DFT results

Crystal & Space group & System & Functional & Remark & Result \\
\hline
Mo monomer on Rh(110) & - & - & transition-state theory on PBEsol & the same calculation in r2SCAN+rVV10 missed its lab check on barriers; the adatom is metastable, as it's lower once it enters or rearranges the surface & single-path hopping rate in the second most favorable direction at 25 °C 2.5e-22 s⁻¹; single-path hopping rate in the second most favorable direction at 100 °C 1.6e-15 s⁻¹; single-path hopping rate in the second most favorable direction at 250 °C 8.7e-08 s⁻¹; single-path hopping rate in the second most favorable direction at 400 °C 0.0017 s⁻¹ \\
wurtzite AlN with a B cation site fraction of 16.7% and every dopant column along c fully occupied & - & Al40B8N48 periodic cell, no epitaxial constraint, relaxed lattice & PBEsol & the same calculation in r2SCAN+rVV10 missed its lab check & k_t^2 7.2 % \\
ZnInGaO4 & R3m & substitutional lithium on the indium site (Li_In) & r2SCAN with HSE06 band edges + a polaron self-interaction correction & the host's gap may be too narrow; the carriers probably lie mostly on the host's atoms & (−/2−) thermodynamic transition level above the valence band edge 1.28 eV; (−/2−) thermodynamic transition level below the conduction band edge 1.74 eV \\
Ru & P6_3/mmc & I_2 stacking fault on (0001) & r2SCAN & rough & expansion normal to the fault plane 0.08 Å \\
gaseous [TiH4]2 & - & - & PBE0-D3(BJ) & - & d_min(Ti-H), central atom to ligand 1.691 Å; longest center-to-ligand Ti-H distance 1.883 Å; IAO atomic charge at the Ti centre 1.06 e; central-atom Ti charge from Bader charge analysis 1.85 e; distance between the two central atoms 2.745 Å \\
an adlayer of NO on Sc/Si-terminated ScSi(010) (axes c < a < b) & - & 1.16 nm² cell & optB88-vdW//rev-vdW-DF2 & not checked against measurements; the surface itself rearranges; lies above a mixture of thinner and denser layers in rev-vdW-DF2; the program warned about an electronic state & mean energy of adsorption per adsorbed species at 5.2 nm⁻² (more negative = stronger binding, zero = unbound) -3.49 eV \\
BPSG dielectric containing three boron and two phosphorus atoms per 14 silicon atoms (represented by Si28B6P4O75) & - & reaction B-O + HCl → B-Cl + H-O of one molecule with one B-O bond, one representative bond, r = 1.35 Å, attacked atom B (neighbors O ×3), leaving atom O (neighbors B ×1, Si ×1, bond angle 142°) & PBE0-D3(BJ) on r2SCAN+rVV10 geometries & the glass is a bond-switching model & theoretical band gap at Γ of the host cell before the molecule is added 7.81 eV; theoretical cell bandgap at the Γ point with the molecule adjacent, prior to reaction 7.74 eV; theoretical supercell band gap at Γ in the product state 7.67 eV \\
aqueous conversion of [Zn(C3H5NO2S)(H2O)2] (distorted trigonal bipyramidal, singlet, ligand bound by 1 amine N, 1 carboxyl O and 1 thiol S) to [Zn(C3H5NO2S)(H2O)4] (octahedral, singlet, ligand bound by 1 amine N and 1 thiol S) & - & balanced by liquid water; ligand, in any protonation state: L-cysteinate & r2SCAN-D4/SMD//B3LYP-D4 with no outer waters & not checked against measurements & standard Gibbs energy change at 25 °C 8.4 kJ/mol \\
amorphous oxide with a metal composition of In:Ga:Zn = 3:1:2 & - & O atom (bonded to 2 In and 2 Zn; 3.26 Å from the defect) at an O vacancy (charge 0; the missing O was bonded to 1 In, 1 Ga and 2 Zn; nearest metals Ga at 1.8 Å, Zn at 1.9 Å, Zn at 2.4 Å, In at 2.5 Å and In at 3.4 Å) & r2SCAN & such values missed their lab check; a learned potential made the glass; the sign means little, as η is near 1 & ¹⁷O quadrupole coupling constant (C_Q) 1.14 MHz; electric field gradient asymmetry parameter 0.95 \\
Mo(C2H4)Cp2Cl adsorbed on Mo(110) & - & - & rev-vdW-DF2 & some starts fell apart, so it may be short-lived & d_Mo–H of the adsorbed species 2.17 Å; d_Mo–Cl of the adsorbed species 2.68 Å \\
Si(100)-(2×1), with one H on each dimer atom & - & reaction Si-H* + HfCp2Me2 → Si-Hf(C5H5)2Me* + CH4 (HfCp2Me2 = bis(cyclopentadienyl)dimethylhafnium), 1.18 nm² cell & HSE06-D3(BJ)//r2SCAN+rVV10 & not checked against measurements & reaction energy from the separated reactants to the adsorbed products -1.55 eV; ΔE, separated reactants → separated products -1.33 eV; product desorption energy 0.22 eV \\
hydroxylated w-ZnO(0001) with a bridging OH coverage of 5.6 nm⁻² & - & O atom (in C2H5O3Zn; bonded to 2 O) of the adsorbed product of the step O-ZnEt* + O3 → O-Zn(CH2CH2-OOOH)* (earlier: ZnEt2 binds at O-H and loses Et as C2H6), coverage = 0.92/nm2 & r2SCAN on r2SCAN+rVV10 geometries & the slab has an unscreened polarization field; the product may have lower forms & ground-state partial charge on O from Bader analysis -0.15 e \\
amorphous SiO2 surface bearing 4.1 OH groups per nm² & - & reaction Mo(MeCp)(CO)2(NO) → Mo(MeCp)(CO)(NO)* + CO (Mo(MeCp)(CO)2(NO) = dicarbonyl(methylcyclopentadienyl)(nitrosyl)molybdenum), 1.45 nm² supercell & r2SCAN+rVV10 & this method missed its lab check on barriers; a lower path may exist; one patch of a glass that a learned potential made; the slab has a lower form & transition-state energy relative to the adsorbed state 1.97 eV; apparent barrier (transition state vs. separated reactants) 0.80 eV \\
germanium dangling bond with two Ge neighbors and one O neighbor, near the interface between Ge(001) and GeO2 & - & 0.9 Å into the Ge from interface 1, total charge 0, reaction: Ge• + H2O → Ge-OH + H & LC-ωPBE & one path at one site in one model; the released atom ends up bonded, not free; an end point may not be fully relaxed; more than one step, with one saddle converged; not checked against measurements & transition-state energy relative to the isolated neutral dangling bond and gas-phase H2O 2.03 eV \\
Co3 adsorbed on single-layer 1T-SnS2 & - & putative ground state, reactive adsorption included & r2SCAN+rVV10 & an atom lies within the surface; it reacts with the surface, and a lower structure may well be missing; its magnetic state differs between methods & shortest Co-Co distance in the cluster 2.41 Å; shortest bond length to surface S 2.21 Å; net Bader charge of the cluster 1.46 e; net spin magnetisation of the cluster by Hirshfeld partitioning 4.5 Bohr magnetons; adhesion energy relative to the free cluster frozen in its supported geometry (positive = bound) 9.41 eV \\
one He atom on free-standing pristine graphene & - & - & HSE06-D3(BJ) on r2SCAN+rVV10 geometries & r2SCAN+rVV10 missed its lab check on the few such cases measured & adsorption energy at the physisorption minimum (negative for binding) -0.022 eV \\
monoclinic HfO2 & P21/c & Au on Hf's site, net spin 0 μB at charge +1 and 1 μB at charge 0, in a metastable form at charge 0 & DD-r2SCAN & one charge is never the lowest (negative U) & mass-weighted structural difference ΔQ = (Σ m_i ΔR_i²)^½ between charge states +1 and 0 2.26 amu^½ Å; maximum atomic displacement between charge states +1 and 0 0.26 Å \\
a shorted capacitor of tetragonal (P4mm) PbTiO3 (001) between RuO2-ended SrRuO3(001) electrodes & - & 17 cation planes thick, ending in PbO, at -2% biaxial strain, cubic perovskite SrRuO3 strained to fit the film, abrupt single-domain model & LDA on r2SCAN+rVV10 geometries & the same calculation in r2SCAN+rVV10 missed its lab check; sensitive to spin; carriers spilled into the film in r2SCAN+rVV10, so barriers and fields reflect a pinned band edge, not the interface; includes any change in the interface's bonding & electron barrier change ΔΦ_n upon polarization switching (away from the electrode minus toward it) 1.49 eV \\
monoclinic ZrO2 & - & diffusion of interstitial gold, path: the lowest for long-range travel within one plane, charge +3 & r2SCAN & a rival form or path lies close; not checked against measurements & lowest principal component of the activation elastic dipole tensor, transition state minus the orientation average of the ground state (positive if the crystal expands) 3.2 eV; intermediate principal component of the activation elastic dipole, saddle point minus orientation-averaged ground state (positive if it expands the crystal) 17.3 eV; maximum eigenvalue of the elastic dipole difference P_saddle − ⟨P_gs⟩, with ⟨ ⟩ the average over orientations (positive = expansive) 39.7 eV \\
amorphous oxide with a metal composition of In:Ga:Zn = 1:3:2 & - & O vacancy (charge +1; the missing O was bonded to 2 Ga and 1 Zn; nearest metals Ga at 1.7 Å, Zn at 2.9 Å, Ga at 3.0 Å, Ga at 3.1 Å and Ga at 3.3 Å) & LAK on r2SCAN geometries & not checked against measurements; a learned potential made the glass; this form is never the stable one in HSE06 & overall ESR hyperfine broadening from In, Ga and H nuclei (standard deviation σ) 124.1 mT; second-moment width √M_2 of the full In, Ga and H ESR hyperfine envelope omitting the nucleus with the largest share of M_2 23.3 mT; effective fraction of the ~170-atom cell over which the spin is delocalised (participation ratio) 0.024 \\
BN* → B* + N* on the Si-terminated PtSi(011) surface (b < a < c setting) & - & - & r2SCAN+rVV10//rev-vdW-DF2 & not checked against measurements; the surface itself rearranges & Δ_rE for separately adsorbed species 2.13 eV \\
a vacancy of O at the 180° domain wall on (100) in polar orthorhombic (Pca21) Hf0.5Zr0.5O2 & - & with the tetragonal pattern kept and the polar layers in register, cations ordered in planes that alternate along c, charge +2, defect at (0.25, 0.25, 0.25) of the non-polar parent's cell, 4-fold O site, one defect per 51 Å² of wall, wall moving with oxygen staying in its cation tetrahedron & LDA on r2SCAN+rVV10 geometries & not checked against measurements; depends on the cell's width & activation energy for motion of an equal area of pristine domain wall 0.293 eV \\
RhH(acac)(CH3) formation from Rh(acac) and CH4 via gas-phase oxidative addition & - & acac: acetylacetonate & ωB97M-V//ωB97X-D3(BJ) & this method missed its lab check on transition metals' reaction enthalpies; a ground state's spin is unsure & reaction enthalpy ΔH_r (298 K) -21.4 kJ/mol; Gibbs free energy of the products relative to the reactants at 100 °C and 1 bar 32.1 kJ/mol; Gibbs free energy of the products relative to the reactants at 200 °C and 1 bar 46.4 kJ/mol; Gibbs free energy of the products relative to the reactants at 300 °C and 1 bar 60.5 kJ/mol; Gibbs free energy of the products relative to the reactants at 400 °C and 1 bar 74.3 kJ/mol \\
α-Al2O3 & R-3c & substitutional silicon on the aluminum site next to an oxygen monovacancy (Si_Al–V_O), charge 0, spin 1/2, about C1 symmetry, nucleus: Si with 3 O at 1.78 to 1.93 Å, part of the defect and with the most spin & PBEsol on HSE06 geometries & this charge is never the stable one & integrated spin magnetization in the atom's Voronoi volume 0.257 electrons \\
the gas-phase ion-pair formation e⁻ + Mo(C4H6)(CO)4 → Mo(C4H6)(CO)3⁻ + CO⁺ + e⁻ & - & ligand: butadiene & ωB97M-V//ωB97X-D3(BJ) & not checked against measurements & 0 K thermochemical limit for the reaction 13.88 eV \\
HfF4(100) with a single HfF4 unit added & - & reaction Hf(acac)2* + F* + Hacac(g) → Hf(acac)3* + HF(g) at the added Hf atom (originally bonded to 6 F), 1.52 nm² surface cell & RPBE//r2SCAN+rVV10 & not checked against measurements; a state may be metastable; crowded by its periodic images & ΔE_rxn for the ligand-uptake step 1.22 eV \\
bare TiN(100) versus amorphous Si3N4 with 4.3 NH2 and 4.3 NH per nm² & - & initial uptake of (benzene)(1,3-cyclohexadiene)ruthenium after the inhibitor aniline (100 Pa; a layer with a one-molecule gap in each cell wherever it stays), precursor at 10 Pa & transition-state theory on r2SCAN+rVV10 (no better than guessing on published processes) & this method missed its lab check on sticking probabilities; first steps on ideal surfaces, not a film's selectivity; one patch of a glass that a learned potential made; the limits are for a further step that takes 1 s or no time; the slab has a lower form; this approach missed its lab check on selectivity; uptake on Si3N4 may be too low; uptake on TiN(100) is rough & lower bound of log10 of the TiN(100)-to-Si3N4 uptake-rate ratio at 150 °C -10.7; lower bound of log10 of the TiN(100)-to-Si3N4 uptake-rate ratio at 250 °C -8.7; lower bound of log10 of the TiN(100)-to-Si3N4 uptake-rate ratio at 350 °C -7.3; upper limit of log10 of the uptake rate on TiN(100) over that on Si3N4 at 150 °C -6.0; upper limit of log10 of the uptake rate on TiN(100) over that on Si3N4 at 250 °C -2.1; upper limit of log10 of the uptake rate on TiN(100) over that on Si3N4 at 350 °C 0.3 \\
ordered Hf0.5Zr0.5O2 & Pc & hafnium monovacancy (V_Hf), polar orthorhombic phase, Hf and Zr in alternate (001) planes, charge -1, spin 1/2, about C1 symmetry, nucleus: Zr with 7 O at 2.05 to 2.33 Å, 4.18 Å from the atom with the most spin & r2SCAN on HSE06 geometries & the state is in doubt & quadrupolar coupling constant of ⁹¹Zr -25.2 MHz; integrated spin magnetization in the atom's Voronoi volume 0.000 electrons \\
the gas-phase reaction Ti(NEt2)4 + H2S → Ti(NEt2)3(SH) + HNEt2 & - & - & r2SCAN-D4//PBE0-D3(BJ) & not checked against measurements & ΔrH(298 K) -53.2 kJ/mol \\
free pair of neutral germanium and gold atoms & - & classical trajectories on the repulsive branch of the lowest potential curve found, at the stated c.m. energy & scalar-relativistic CCSD(T) & not checked against measurements & momentum-transport cross section for collisions at 100 eV 4.75 Å²; momentum-transport cross section for collisions at 300 eV 3.13 Å² \\
gas-phase release of a singly charged bromine cation from CFClBr⁺ to form CFCl & - & - & ωB97M-V//ωB97X-D3(BJ) & not checked against measurements & E_diss at 0 K 5.44 eV \\
the reaction SiH3Cl* → SiH3* + Cl* on Ni/Si-terminated NiSi(111) & - & - & rev-vdW-DF2 & not checked against measurements & Δ_rE for separately adsorbed species -1.33 eV \\